Calculated properties

| Crystal | Space group | Case | Theory | Remark | Surface energy [J/m²] |
|---|---|---|---|---|---|
| NaLiZn₃O₄ | Cm | (20-1) facet | r2SCAN meta-GGA | may be polar | 0.78 |
| MgV₂O₅ | Cmcm | (011) facet | r²SCAN+rVV10 | - | 0.93 |